DFT results

We ran PBE on AlB2-type CaGa2 (space group P6/mmm) and found that its D(E) averaged from about 0.2 eV below to about 0.2 eV above E_F is 0.484 states/eV per atom and its average Fermi velocity is 5.673 10⁵ m/s.

We ran AM05 on TiCo (space group P-6m2) and found that its D(E) averaged from about 0.2 eV below to about 0.2 eV above E_F is 1.380 states/eV per atom and its average Fermi velocity is 2.224 10⁵ m/s.

When Ag2CuAl2 (space group I4/mmm) (on the lattice of Co2CuAl2) is calculated with revPBE, the D(E) averaged from about 0.2 eV below to about 0.2 eV above E_F is 0.199 states/eV per atom.

When CoRuSi2 (space group P4mm) (at 12 GPa) is calculated with PBEsol, the D(E) averaged from about 0.2 eV below to about 0.2 eV above E_F is 0.572 states/eV per atom and the average Fermi velocity is 2.847 10⁵ m/s.

When TiOCl (space group Pmmn) (+3% biaxial strain in the (001) plane) is calculated with LDA, the D(E) averaged from about 0.2 eV below to about 0.2 eV above E_F is 0.501 states/eV per atom and the direction-averaged in-plane stress σ_ip (positive for tension) is 6.291 GPa.

When AgCu5Pb2 (space group Amm2) (on the lattice of AgCu5Sn2) is calculated with RPBE, the D(E) averaged from about 0.2 eV below to about 0.2 eV above E_F is 0.281 states/eV per atom.

We ran LDA on an isolated sheet of NbSe2 (+2.4% biaxial strain in its plane) and found that its D(E) averaged from about 0.2 eV below to about 0.2 eV above E_F is 0.900 states/eV per atom, its energy difference ΔE with respect to the unstrained lattice is 13.91 meV/atom and its average in-plane stress (tensile positive) is 2.935 N/m.

We ran RPBE on Hf2Ti2C3N (space group R-3m) and found that its D(E) averaged from about 0.2 eV below to about 0.2 eV above E_F is 0.148 states/eV per atom.

When Cd4S3Se (space group C2/m) (-1.5% biaxial strain in the (001) plane) is calculated with PBE+D3, the D(E) averaged from about 0.2 eV below to about 0.2 eV above E_F is 0.063 states/eV per atom.

We ran WC on an isolated sheet of Hf2VSe6 (-1.2% biaxial strain in its plane) and found that its D(E) averaged from about 0.2 eV below to about 0.2 eV above E_F is 0.487 states/eV per atom, its spin polarization near E_F is 74.18 % and its highest spin magnetic moment among all atomic sites is 1.117 μ_B.

We ran PBE on In2TeS (space group P4/mmm) and found that its D(E) averaged from about 0.2 eV below to about 0.2 eV above E_F is 0.390 states/eV per atom and its average Fermi velocity is 8.566 10⁵ m/s.

When a sheet of ZrSeTe (-1.5% biaxial strain in its plane) is calculated with PBE, the D(E) averaged from about 0.2 eV below to about 0.2 eV above E_F is 0.275 states/eV per atom, the energy difference ΔE with respect to the unstrained lattice is 4.832 meV/atom and the average in-plane stress (tensile positive) is -0.908 N/m.

We ran LDA on Pd3Au5 (space group I4/mmm) and found that its D(E) averaged from about 0.2 eV below to about 0.2 eV above E_F is 0.457 states/eV per atom.

We ran PBEsol on TiNb3Al2C2 (space group P3m1) (+2.4% biaxial strain in the (0001) plane) and found that its D(E) averaged from about 0.2 eV below to about 0.2 eV above E_F is 0.438 states/eV per atom and its direction-averaged in-plane stress σ_ip (positive for tension) is 7.299 GPa.

We ran PBEsol on Au3CuSn4 (space group P-3m1) (+0.8% uniaxial strain along [1-100]) and found that its D(E) averaged from about 0.2 eV below to about 0.2 eV above E_F is 0.347 states/eV per atom, its energy difference ΔE with respect to the unstrained lattice is 0.196 meV/atom and its stress along the uniaxial loading direction (positive for tension) is 0.380 GPa.

We ran r2SCAN+rVV10 on Au2In3 (space group C2/m) (on the lattice of Cu2In3) and found that its D(E) averaged from about 0.2 eV below to about 0.2 eV above E_F is 0.313 states/eV per atom.

We ran PBEsol on Hf3TiN4 (space group C2/m) (-0.75% biaxial strain in the (010) plane) and found that its D(E) averaged from about 0.2 eV below to about 0.2 eV above E_F is 0.367 states/eV per atom.

We ran LDA on MgPbO2I2 (space group Pmm2) and found that its D(E) averaged from about 0.2 eV below to about 0.2 eV above E_F is 0.474 states/eV per atom.

We ran PBEsol on NbNiAl2 (space group I-4m2) and found that its D(E) averaged from about 0.2 eV below to about 0.2 eV above E_F is 0.846 states/eV per atom and its average Fermi velocity is 2.901 10⁵ m/s.

When alpha-Sn (-1% biaxial strain in the (001) plane) is calculated with PBE, the D(E) averaged from about 0.2 eV below to about 0.2 eV above E_F is 0.083 states/eV per atom, the energy difference ΔE with respect to the unstrained lattice is 1.330 meV/atom and the direction-averaged in-plane stress σ_ip (positive for tension) is -0.555 GPa.

When Zr9Nb (space group P-6m2) (at 10 GPa) is calculated with PBEsol, the D(E) averaged from about 0.2 eV below to about 0.2 eV above E_F is 1.188 states/eV per atom.

When In2BSb3 (space group Imm2) (-2.4% uniaxial strain along [001]) is calculated with PBEsol, the D(E) averaged from about 0.2 eV below to about 0.2 eV above E_F is 0.086 states/eV per atom, the energy difference ΔE with respect to the unstrained lattice is 2.950 meV/atom and the stress along the uniaxial loading direction (positive for tension) is -1.363 GPa.

When TaMoS2Te2 (space group P-6m2) is calculated with LDA, the D(E) averaged from about 0.2 eV below to about 0.2 eV above E_F is 0.569 states/eV per atom.

When Ni4N (space group Pm-3m) is calculated with PBE, the D(E) averaged from about 0.2 eV below to about 0.2 eV above E_F is 1.587 states/eV per atom, the spin polarization near E_F is -51.67 %, the modulus of rigidity (Hill average) is 62.93 GPa, the Hill-averaged Young's modulus is 171.2 GPa, the c11 is 353.7 GPa and the c12 is 129.9 GPa.

When Sc2Ta2Al3 (space group P6/mmm) (-1% biaxial strain in the (0001) plane) is calculated with LDA, the D(E) averaged from about 0.2 eV below to about 0.2 eV above E_F is 0.590 states/eV per atom.

When WAg (space group Pm-3m) (at 2 GPa) is calculated with PBE, the D(E) averaged from about 0.2 eV below to about 0.2 eV above E_F is 1.262 states/eV per atom and the average Fermi velocity is 3.756 10⁵ m/s.

We ran SCAN on δ-WC (+3.6% shear strain between [1-100] and [11-20]) and found that its D(E) averaged from about 0.2 eV below to about 0.2 eV above E_F is 0.133 states/eV per atom, its energy difference ΔE with respect to the unstrained lattice is 9.948 meV/atom and its τ_shear is 8.706 GPa.

When SrAl2PbO6 (space group P4/mmm) (at 2 GPa) is calculated with LDA, the D(E) averaged from about 0.2 eV below to about 0.2 eV above E_F is 0.491 states/eV per atom.

We ran PBEsol on CoFe (space group Cmmm) (at 2 GPa) and found that its D(E) averaged from about 0.2 eV below to about 0.2 eV above E_F is 0.919 states/eV per atom, its average Fermi velocity is 3.548 10⁵ m/s, its spin polarization near E_F is -61.32 % and its highest spin magnetic moment among all atomic sites is 2.510 μ_B. Experimentally, CoFe (ordered CsCl type, Pm-3m) at ambient pressure has an ordered moment of 3.05 μB (for Fe, approximate).

When Mg2AsH (space group R-3m) (at 10 GPa) is calculated with PBEsol (remark: doubtful), the D(E) averaged from about 0.2 eV below to about 0.2 eV above E_F is 0.036 states/eV per atom.

We ran LDA on Ni2PdIn3 (space group Cmmm) and found that its D(E) averaged from about 0.2 eV below to about 0.2 eV above E_F is 0.470 states/eV per atom.

When Si5C4Ge (space group I-4m2) is calculated with LDA, the D(E) averaged from about 0.2 eV below to about 0.2 eV above E_F is 0.141 states/eV per atom.